{"compound": "zinc-blende GaAs", "space_group": "F-43m", "system": "Ca on Ga's site, charge -1, atom: As with 3 Ga at 2.40 Å and 1 Ca at 2.73 Å, 2.7 Å from the defect", "method": "DFT-r2SCAN", "Bader charge of As (ground state) [e]": -0.91, "change in the Bader charge of As (from the perfect crystal) [e]": -0.24}